Calculations on Sr<sub>4</sub>Pd<sub>2</sub>Au in R3m, no. 160 (75% unlike-species pairs, R3m ordering) with LDA yield a density of states within about 0.4 eV of the Fermi energy of 0.554 states/eV per atom.
Calculations on ZrMnPt<sub>2</sub> in Pmmm, no. 47 (-0.5% isotropic strain within the (001) plane) with r2SCAN (remark: not the ground state) yield a density of states within about 0.4 eV of the Fermi energy of 0.726 states/eV per atom and a largest local magnetic moment (spin contribution) of 3.437 Bohr magnetons.
Calculations on RbMoTeO<sub>6</sub> in P312, no. 149 with r2SCAN yield a density of states within about 0.4 eV of the Fermi energy of 0.181 states/eV per atom.
Calculations on Ti<sub>2</sub>Nb<sub>4</sub>Ni<sub>9</sub> in C2/m, no. 12 with PBEsol yield a density of states within about 0.4 eV of the Fermi energy of 0.964 states/eV per atom, a G<sub>VRH</sub> of 55.98 GPa, a Hill Young's modulus E<sub>H</sub> of 153.6 GPa, an energy relative to the Cm ordering of 2.915 meV per atom, a Hill-averaged Poisson ratio of 0.371 and a longitudinal wave speed c<sub>L</sub> in a polycrystal of 5.665 km/s.
Calculations on La<sub>2</sub>Lu<sub>2</sub>SiGeO in I4mm, no. 107 with r2SCAN yield a density of states within about 0.4 eV of the Fermi energy of 0.685 states/eV per atom.
Calculations on Hf<sub>3</sub>SnSe<sub>8</sub> in R-3m, no. 166 with rev-vdW-DF2 yield a density of states within about 0.4 eV of the Fermi energy of 0.225 states/eV per atom.
With PBEsol+SOC, we obtain for Fe<sub>10</sub>Ga<sub>5</sub>Sn in Immm, no. 71 a density of states within about 0.4 eV of the Fermi energy of 0.913 states/eV per atom, a largest local magnetic moment (spin contribution) of 2.168 Bohr magnetons and a maximum absolute local orbital moment of 0.069 Bohr magnetons.
Calculations on Ti<sub>5</sub>NbIr<sub>6</sub> in Immm, no. 71 (at the lattice parameters of Ti<sub>5</sub>NbCo<sub>6</sub>) with BEEF-vdW yield a density of states within about 0.4 eV of the Fermi energy of 0.572 states/eV per atom.
With r²SCAN+rVV10, we obtain for Sc<sub>3</sub>RhGaAl<sub>2</sub>SnGe in Pm, no. 6 a density of states within about 0.4 eV of the Fermi energy of 0.336 states/eV per atom.
With MVS, we obtain for Nb2W3S2Se8 in P3m1 a density of states within about 0.4 eV of the Fermi energy of 0.442 states/eV per atom.
Calculations on triiron boride in Pnma, no. 62 with HSE06 yield a density of states within about 0.4 eV of the Fermi energy of 0.248 states/eV per atom, a spin polarization ratio near the Fermi energy of -23.90 % and a largest local magnetic moment (spin contribution) of 2.923 Bohr magnetons.
With PBEsol, we obtain for Mg<sub>2</sub>Hg<sub>2</sub>S<sub>3</sub>Se in C2/m, no. 12 a density of states within about 0.4 eV of the Fermi energy of 0.236 states/eV per atom.